Calculated properties

| Formula | Space group | Method | Remark | E$_{mix}$ (ref. BiSI and BiSeI, both Pnma) [meV/atom] |
|---|---|---|---|---|
| Bi$_2$SeSI$_2$ | Pmc2$_1$, No. 26 | DFT (LDA) | doubtful: the cell and its end members may not have kept one structure | 3.560 |